First-principles data

Compound; Symmetry; Case; Functional; Remark; Result
h-boron nitride; P6₃/mmc, #194; nearest-neighbor B_N–N_B pair, at the measured lattice, charge -1, spin 1/2, about C1 symmetry, nucleus: B with 3 N at 1.46 to 1.49 Å, 4.88 Å from the atom with the most spin; r²SCAN on HSE06 geometries; this charge is never the stable one; "quadrupole coupling eQVzz/h of ¹¹B 2.99 MHz; net spin on the atom (in its Voronoi cell) 0.036 electrons"
α-cristobalite SiO2(101) with 4.9 single silanols per nm²; -; "surface O atom (bonded to Si, and to Sb of the adsorbate; 0.3 Å below the adsorbate-free surface's top heavy atom) beside the adsorbed product of the step O-SbCl2* + H → O-SbCl* + HCl (earlier: SbCl3 binds at O-H and loses Cl as HCl), coverage 0.61 per nm²"; r²SCAN ΔSCF on r²SCAN+rVV10 geometries; "its lab check passed, but had no case like this; the product may have lower forms"; initial-state part of the O 1s shift (relative to the substrate's own line) -0.21 eV